First-principles data

| Formula | Symmetry | System | Method | Electronic density of states near the Fermi level (within about 0.4 eV) [states/eV per atom] |
|---|---|---|---|---|
| Sc6SbAs3S2 | P-1 | neutral As vacancy (site 1 of 2), 36-atom cell | r2SCAN+SOC | 0.383 |
| Zr2Sn | Pnma | - | PBEsol | 0.872 |